DFT results

## CaCu2Sb2O4Se2 in I4/mmm, neutral Cu-on-Sb antisite, 44-atom cell, from the pure elements
r²SCAN+D3(BJ)-ATM results
remark: doubtful: it includes the strain energy of another functional's geometry
defect formation enthalpy ΔHf: 3.00 eV

## VMo2NbS8 in Cm, neutral S-on-Mo antisite (site 1 of 2), 24-atom cell
HSE06+D3(BJ) results
electronic density of states near the Fermi level (within about 0.4 eV): 0.271 states/eV per atom

## orthorhombic Hf2ZrN4 in Cmcm, neutral antisite hafnium on the zirconium sublattice, 42-atom host supercell, chemical potentials taken from the elemental phases
HSE results
remark: doubtful: it includes the strain energy of another functional's geometry
defect formation enthalpy ΔHf: 0.04 eV

## monoclinic Mg2Zr3O8 in C2/m, antimony replacing zirconium (site 2 of 2), substitution level 1/6
DFT-LDA results
remark: doubtful
total spin moment ms of the cell: 0.478 μ_B
highest spin magnetic moment among all atomic sites: 0.216 μ_B